RPBE//rev-vdW-DF2 gives the H-transfer step from adsorbed SiH2I to the Mo(110) surface, SiH2I* → SiHI* + H* (remark: not checked against measurements) a ΔE of reaction with adsorbates at infinite separation of -0.46 eV. r²SCAN gives the C_{Si}-P_{Si} complex in β-trisilicon tetranitride (space group #176) (charge 0, C1 symmetry, local vibrational mode: the highest of 4, mainly a stretch of N-P) a wave number within the harmonic approximation of 1302 cm⁻¹ and a harmonic frequency ω with nitrogen-15 substituted for one nitrogen-14 atom at a distance of 1.54 Å from the defect's phosphorus of 1269 cm⁻¹. rev-vdW-DF2 predicts that star-C4 adsorbed on Al/Co-terminated CoAl(110) (star-C4: three bare carbon atoms around a fourth) (remark: this method missed its lab check; the program warned about an electronic state) has an E_form using CH4 gas and H2 gas as references of 7.84 eV. r2SCAN with HSE06 band edges gives the point defect Pb_{Ga} in gallium monoarsenide (remark: spin-orbit coupling matters here, and is left out; this method missed its lab check) a trap level E_t − E_v (+/0) of 1.20 eV and a donor ionization energy (+/0) of 0.15 eV. Measurements on GaAs (F-43m) find a defect level below the conduction band of 5.752 meV (for Pb, donor, Ga site) and a defect level below the conduction band of 0.00577 eV (for Pb, donor). scalar-relativistic r2SCAN gives a free pair of neutral beryllium and palladium atoms (different orbitals for different spins, lowest state found) a ⟨S²⟩ value at R = 0.9 Å of 0.00, a ⟨S²⟩ value at R = 1 Å of 0.00, a ⟨S²⟩ value at R = 1.1 Å of 0.00, a ⟨S²⟩ value at R = 1.2 Å of 0.00, a ⟨S²⟩ value at R = 1.3 Å of 0.00 and a ⟨S²⟩ value at R = 1.4 Å of 0.00. transition-state theory on RPBE with PBEsol's prefactor gives an isolated Mo adatom on Cu(100) with 25% Co in the top layer (remark: not checked against measurements; functionals disagree on its spin; the added element's arrangement is assumed; the prefactor is assumed, and may be tenfold off) a k_ex per path, adatom ↔ surface atom (T = 25 °C) of 190000 s⁻¹, a k_ex per path, adatom ↔ surface atom (T = 100 °C) of 6.3e+06 s⁻¹, a k_ex per path, adatom ↔ surface atom (T = 250 °C) of 3.3e+08 s⁻¹ and a k_ex per path, adatom ↔ surface atom (T = 400 °C) of 3e+09 s⁻¹. HSE06 predicts that substitutional S on the Te site in freestanding 2H-MoTe2 monolayer (remark: a lower bound, as the guest's own compounds aren't counted; not checked against measurements) has a defect formation energy in the neutral charge state, Mo-rich limit, α-S reference of -1.34 eV and a defect formation energy in the neutral charge state, Te-rich limit, α-S reference of -0.84 eV. CCSD(T)//ωB97X-D3(BJ) predicts that the gas-phase dissociative electron attachment e⁻ + SiMe2(CF3) → SiMe2 + CF3⁻ (remark: not checked against measurements) has a thermochemical threshold at 0 K of 0.92 eV.